Within r2SCAN molecular dynamics, one impact of a neutral 50 eV Ar atom on bare non-crystalline Al₂O₃ (normal incidence, aimed 0.1 Å from the highest Al atom, along a line passing 0.10 Å from Al 0.5 Å below the top and 1.69 Å from O at the top, slab at 0 K, depths measured down from the host's highest atom, negative above it) (remark: one trajectory, not a mean; a learned potential made the glass) is found to have a lattice kinetic energy of the slab at time 259 fs of 14.03 eV. One impact of a neutral 25 eV Cl atom on fluorinated monoclinic HfO₂(1̄11) surface with 18.3 F atoms per nm² (normal incidence, impact parameters 1.14 Å to F (1.0 Å above the surface) and 1.30 Å to Hf (0.5 Å below), slab at 0 K, depth measured from the topmost host atom, positive inward) was studied in r2SCAN molecular dynamics (remark: one trajectory, not a mean), where its lattice kinetic energy of the slab at time 0.8 fs equals 0.00 eV, its lattice kinetic energy of the slab at time 6.2 fs equals 0.00 eV, its lattice kinetic energy of the slab at time 11.6 fs equals 0.01 eV, its lattice kinetic energy of the slab at time 17.1 fs equals 0.33 eV, its lattice kinetic energy of the slab at time 23.3 fs equals 3.60 eV and its lattice kinetic energy of the slab at time 30.4 fs equals 5.11 eV. One impact of a neutral 25 eV Kr atom on initially adsorbate-free p(2×2) asymmetric-dimer Si(100) slab with Cl added at an areal density of 10.2 nm⁻² (perpendicular incidence, target point 0.1 Å from the highest Si, line 1.85 Å from Cl lying 1.0 Å above the top and 0.10 Å from Si lying at the top, substrate at 0 K, depth zero at the host's highest atom and negative above it) was studied in r2SCAN molecular dynamics (remark: one trajectory, not a mean), where its lattice kinetic energy of the slab at time 77.1 fs equals 11.01 eV, its lattice kinetic energy of the slab at time 119.1 fs equals 11.43 eV, its lattice kinetic energy of the slab at time 245.1 fs equals 8.79 eV, its lattice kinetic energy of the slab at time 371.1 fs equals 7.71 eV, its lattice kinetic energy of the slab at time 497.1 fs equals 6.65 eV and its lattice kinetic energy of the slab at time 623.1 fs equals 5.83 eV. Within r2SCAN molecular dynamics, one impact of a neutral 5 eV Cl atom on a-SiO₂ with 1.4 free OH/nm² (incident along the normal, aimed at a point 0.1 Å from the highest Si atom, on a line that passes 1.28 Å from O at the top and 1.96 Å from H 0.1 Å above the top, slab at 0 K, depths below the host's highest atom, negative above it) (remark: the total energy wasn't well conserved; one trajectory, not a mean; a learned potential made the glass) is found to have a lattice kinetic energy of the slab at time 118.3 fs of 1.90 eV, a lattice kinetic energy of the slab at time 158.6 fs of 2.48 eV, a lattice kinetic energy of the slab at time 239.6 fs of 2.40 eV, a lattice kinetic energy of the slab at time 280.1 fs of 2.19 eV, a lattice kinetic energy of the slab at time 320.6 fs of 2.21 eV and a lattice kinetic energy of the slab at time 401.6 fs of 1.68 eV. One impact of a neutral 50 eV Ar atom on Mo(110) without adsorbates (target at 0 K, bombarded at 55° to the normal, line of incidence 1.26 and 1.00 Å from two Mo atoms in the top surface plane, depth zero at the highest host atom, negative on the vacuum side) was studied in r2SCAN molecular dynamics (remark: one trajectory, not a mean), where its lattice kinetic energy of the slab at time 78.8 fs equals 7.99 eV, its lattice kinetic energy of the slab at time 121.4 fs equals 3.79 eV and its lattice kinetic energy of the slab at time 289.4 fs equals 4.32 eV. One impact of a neutral 50 eV Ar atom on Cu(111) without adsorbates (target at 0 K, bombarded at 30° to the normal, line of incidence 0.53 and 1.92 Å from two Cu atoms in the top surface plane, depth zero at the highest host atom, negative on the vacuum side) was studied in r2SCAN molecular dynamics (remark: one trajectory, not a mean), where its lattice kinetic energy of the slab at time 25.3 fs equals 9.91 eV, its lattice kinetic energy of the slab at time 30.3 fs equals 31.65 eV, its lattice kinetic energy of the slab at time 52.9 fs equals 26.48 eV, its lattice kinetic energy of the slab at time 74.1 fs equals 23.84 eV, its lattice kinetic energy of the slab at time 84.5 fs equals 21.81 eV and its lattice kinetic energy of the slab at time 105.2 fs equals 14.77 eV. Within r2SCAN molecular dynamics, one impact of a neutral 25 eV Br atom on rearranged form of bare β-Si3N4(0001) (incident along the normal, on a line that passes 1.78 Å from N 0.8 Å below the top and 0.46 Å from Si 1.9 Å below the top, slab at 0 K, depths below the host's highest atom, negative above it) (remark: one trajectory, not a mean) is found to have a lattice kinetic energy of the slab at time 54.4 fs of 8.94 eV, a lattice kinetic energy of the slab at time 95.7 fs of 5.04 eV, a lattice kinetic energy of the slab at time 193.9 fs of 4.72 eV, a lattice kinetic energy of the slab at time 309.4 fs of 4.37 eV, a lattice kinetic energy of the slab at time 443.6 fs of 2.43 eV and a lattice kinetic energy of the slab at time 575.5 fs of 1.26 eV. One impact of a neutral 50 eV Ar atom on two-dimensional MoS₂ monolayer (target at 0 K, bombarded at 75° to the normal, line of incidence 1.74 and 1.81 Å from two S atoms in the top surface plane, depth zero at the highest host atom, negative on the vacuum side) was studied in r2SCAN molecular dynamics (remark: one trajectory, not a mean), where its lattice kinetic energy of the slab at time 0.8 fs equals 0.00 eV, its lattice kinetic energy of the slab at time 5 fs equals 0.00 eV, its lattice kinetic energy of the slab at time 9.2 fs equals 0.00 eV, its lattice kinetic energy of the slab at time 13.4 fs equals 0.00 eV, its lattice kinetic energy of the slab at time 17.6 fs equals 0.00 eV and its lattice kinetic energy of the slab at time 21.8 fs equals 0.00 eV.